Computed values

Compound  Space group  Theory  Result
LiScPtAl  F-43m  r²SCAN  average Bader volume per Li atom 3.4 Å^3; average Bader volume per Sc atom 11.0 Å^3; average Bader volume per Pt atom 36.2 Å^3; average Bader volume per Al atom 12.5 Å^3
HfZrSi2O8  I-4m2, tetragonal  r²SCAN  average Bader volume per Hf atom 9.5 Å^3; average Bader volume per Zr atom 9.5 Å^3; average Bader volume per Si atom 2.8 Å^3; average Bader volume per O atom 13.2 Å^3
YScSeS  R3m, rhombohedral  r²SCAN  average Bader volume per Y atom 15.1 Å^3; average Bader volume per Sc atom 12.5 Å^3; average Bader volume per Se atom 30.0 Å^3; average Bader volume per S atom 26.1 Å^3
KNaHfF6  P-31c  r²SCAN  average Bader volume per K atom 20.9 Å^3; average Bader volume per Na atom 8.2 Å^3; average Bader volume per Hf atom 9.8 Å^3; average Bader volume per F atom 18.5 Å^3
Mg3Ni7B2  R-3m, rhombohedral  r²SCAN  average Bader volume per Mg atom 5.8 Å^3; average Bader volume per Ni atom 15.2 Å^3; average Bader volume per B atom 7.8 Å^3
Ba4Bi3  I-43d, cubic  r2SCAN+rVV10  average Bader volume per Ba atom 31.3 Å^3; average Bader volume per Bi atom 57.3 Å^3
ordered Sn0.25Ge0.75  P-4m2, tetragonal  r²SCAN  average Bader volume per Sn atom 28.2 Å^3; average Bader volume per Ge atom 25.0 Å^3
HfNiRhGa  F-43m, cubic  r²SCAN  average Bader volume per Hf atom 12.4 Å^3; average Bader volume per Ni atom 13.8 Å^3; average Bader volume per Rh atom 18.8 Å^3; average Bader volume per Ga atom 13.5 Å^3
Ca2AgZn2P3  P6_3/mmc, hexagonal  r²SCAN  average Bader volume per Ca atom 13.6 Å^3; average Bader volume per Ag atom 20.6 Å^3; average Bader volume per Zn atom 14.8 Å^3; average Bader volume per P atom 27.4 Å^3
LiIn2S3I  Cm, monoclinic  r2SCAN+rVV10  average Bader volume per Li atom 3.8 Å^3; average Bader volume per In atom 19.4 Å^3; average Bader volume per S atom 32.9 Å^3; average Bader volume per I atom 46.3 Å^3
LiAuAl  P6_3/mmc, hexagonal  r²SCAN  average Bader volume per Li atom 3.5 Å^3; average Bader volume per Au atom 34.2 Å^3; average Bader volume per Al atom 9.4 Å^3
CoNpF6  R-3m, rhombohedral  r2SCAN+U  average Bader volume per Co atom 9.1 Å^3; average Bader volume per Np atom 17.1 Å^3; average Bader volume per F atom 16.8 Å^3
Nb4V2Ge3C3  C2/c, monoclinic  r²SCAN  average Bader volume per Nb atom 12.8 Å^3; average Bader volume per V atom 9.3 Å^3; average Bader volume per Ge atom 19.3 Å^3; average Bader volume per C atom 11.4 Å^3
Y4IrPd2  R-3m, rhombohedral  r²SCAN  average Bader volume per Y atom 17.0 Å^3; average Bader volume per Ir atom 29.5 Å^3; average Bader volume per Pd atom 33.8 Å^3
Li3CeCl7  Cm  r2SCAN+rVV10  average Bader volume per Li atom 3.8 Å^3; average Bader volume per Ce atom 17.7 Å^3; average Bader volume per Cl atom 31.5 Å^3
C3H10CuO8  P-1, triclinic  r2SCAN+rVV10  average Bader volume per Cu atom 9.4 Å^3; average Bader volume per H atom 2.4 Å^3; average Bader volume per C atom 6.2 Å^3; average Bader volume per O atom 15.7 Å^3
BaSrSi  P4/nmm  r²SCAN  average Bader volume per Ba atom 35.1 Å^3; average Bader volume per Sr atom 22.3 Å^3; average Bader volume per Si atom 54.4 Å^3
Ba2GaSbS5  Pnma, orthorhombic  r2SCAN+rVV10  average Bader volume per Ba atom 26.8 Å^3; average Bader volume per Ga atom 11.8 Å^3; average Bader volume per Sb atom 22.7 Å^3; average Bader volume per S atom 30.6 Å^3
DyCu3S3  R-3, rhombohedral  r²SCAN  average Bader volume per Dy atom 15.1 Å^3; average Bader volume per Cu atom 12.7 Å^3; average Bader volume per S atom 22.8 Å^3
C18H13NO  C2/c  r2SCAN+rVV10  average Bader volume per C atom 10.6 Å^3; average Bader volume per H atom 6.7 Å^3; average Bader volume per O atom 13.9 Å^3; average Bader volume per N atom 11.3 Å^3
BaZr3N4  P63/mmc  r²SCAN  average Bader volume per Ba atom 21.2 Å^3; average Bader volume per Zr atom 11.4 Å^3; average Bader volume per N atom 13.8 Å^3
Cs2CdTiS4  Fddd  r2SCAN+rVV10  average Bader volume per Cs atom 39.7 Å^3; average Bader volume per Cd atom 19.9 Å^3; average Bader volume per Ti atom 10.0 Å^3; average Bader volume per S atom 35.9 Å^3
BaRhAl9  P63/mmc  r²SCAN  average Bader volume per Ba atom 25.8 Å^3; average Bader volume per Rh atom 36.9 Å^3; average Bader volume per Al atom 16.1 Å^3
Ti3Nb2  I4/mmm, tetragonal  r²SCAN  average Bader volume per Ti atom 13.8 Å^3; average Bader volume per Nb atom 23.7 Å^3